First-principles data

## RhCaSb₂(100) surface (space group P4/nmm), thickness t = 10.8 Å
DFT-r2SCAN results
average distance from each atom to its closest neighbor: 2.809 Å
extent of the slab's atomic coordinates along the surface normal: 9.156 Å
shortest interatomic distance: 2.497 Å

## Zn₃Hg₂Se₄Te (space group R3m)
DFT-PBEsol results
single-crystal elastic constant C44: 17.67 GPa
ν (Hill average): 0.339
longitudinal sound velocity v_l (polycrystalline): 3.501 km/s
S-wave velocity of the polycrystalline material: 1.728 km/s
Θ_D (elastic): 195.0 K

## Cd₃Mg₂STe₄ (space group R3m)
DFT-r2SCAN results
V/N: 32.4 A^3/atom

## Al₄Ga₂Ba (space group Cmmm)
r2SCAN+D3(BJ) results
remark: doubtful: it includes the strain energy of another functional's geometry
formation energy per atom: -0.25 eV atom⁻¹